SrLa7(0 1 0) surface [Immm, No. 71], 11.4 Å thick film / HSE06 hybrid DFT / electron work function 2.90 eV